Computed values

MgCo3FeO8 (C2/m) was studied in HSE06, where its calculated smallest direct band-gap energy Eg,dir equals 2.52 eV.
triclinic VMgO3 (P-1, no. 2) was studied in HSE06, where its calculated smallest direct band-gap energy Eg,dir equals 3.04 eV.